1. monoclinic NiPS₃(001) with a rhombohedral NiCl₂(0001) overlayer: r2SCAN+rVV10 with HSE06 band edges valence offset (film less substrate) -1.31 eV, conduction offset (film less substrate) -0.0713 eV
2. cubic RbCaF₃(100) with a hexagonal BeO(112̄0) overlayer: r2SCAN+rVV10 with HSE06 band edges valence offset (film less substrate) 2.54 eV, conduction offset (film less substrate) 3.41 eV